DFT results

Formula & Symmetry & System & Functional & Remark & Formation energy [eV] \\
\hline
Y$_{2}$CrPt$_{3}$Si$_{4}$ & No. 115 & neutral yttrium-on-platinum antisite defect (4-fold site), 30-atom cell, from the pure elements & DFT-PBEsol & - & 3.7 \\
Nb$_{2}$PtGa$_{3}$ & No. 194 & neutral platinum vacancy, 36-atom cell, from the pure elements & DFT (LDA) & doubtful: it includes the strain energy of another functional's geometry & 2.5 \\
Ba3Ti2S7 & I4/mmm & neutral Ba vacancy (9-fold site), 24-atom cell, from the pure elements & PET-MAD-S 1.6 (machine-learned potential) & doubtful: the cell's symmetry or starting geometry may have kept it from a lower structure & 7.2 \\
MgLa$_{3}$Al$_{2}$ & No. 164 & neutral lanthanum vacancy (next to 4 Al and 4 Mg), 48-atom cell, from the pure elements & DFT (LDA) & doubtful: it includes the strain energy of another functional's geometry & 1.7 \\
PdNi$_{3}$Se$_{6}$ & No. 146 & neutral nickel vacancy (site 3 of 3), 30-atom cell, from the pure elements & DFT-r2SCAN & - & 1.3 \\
Ba$_{6}$S$_{5}$Te & No. 12 & neutral sulfur vacancy (site 3 of 3), 36-atom cell, from the pure elements & DFT-r2SCAN & doubtful & 5.0 \\
V7Al & Cmmm & neutral V vacancy (next to 2 Al and 6 V), 32-atom cell, Al-rich & GAM & doubtful: it includes the strain energy of another functional's geometry & 3.7 \\
HfZr$_{2}$Rh$_{2}$NiAl$_{3}$ & No. 8 & neutral rhodium vacancy, 27-atom cell, from the pure elements & r2SCAN+SOC & doubtful: it includes the strain energy of another functional's geometry & 2.8 \\
MgPd$_{14}$In & No. 123 & neutral indium-on-palladium antisite defect (site 1 of 5), 32-atom cell, from the pure elements & DFT-r2SCAN & - & -1.8 \\
hexagonal LaH$_{3}$O$_{3}$ & - & neutral hydrogen self-interstitial, 28-atom cell, from the pure elements & MACE-MPA-0 (machine-learned potential) & - & 0.4 \\
Lu$_{5}$Ge$_{3}$C & No. 193 & neutral carbon vacancy, 36-atom cell, from the pure elements & PET-OMat-S (machine-learned potential) & - & -0.2 \\
ScCu$_{4}$ZnAl$_{2}$ & No. 123 & neutral copper-on-scandium antisite defect, 32-atom cell, from the pure elements & DFT-r2SCAN & - & 1.3 \\
Sc$_{2}$TaRh$_{9}$ & No. 123 & neutral rhodium vacancy (site 4 of 4), 48-atom cell, from the pure elements & DFT-PBEsol & - & 2.6 \\
Ta$_{2}$PtAl$_{3}$ & No. 166 & neutral platinum-on-aluminum antisite defect, 24-atom cell, from the pure elements & GAM & doubtful: it includes the strain energy of another functional's geometry & 0.4 \\
In$_{4}$Ga$_{4}$Se$_{7}$Te & No. 6 & neutral gallium-on-indium antisite defect (site 1 of 4), 32-atom cell, from the pure elements & r2SCAN+D3(BJ)-ATM & - & -0.1 \\
HfTiNi$_{2}$Si$_{8}$ & No. 1 & neutral nickel vacancy (5-fold site), 36-atom cell, from the pure elements & DFT-r2SCAN & - & 1.3 \\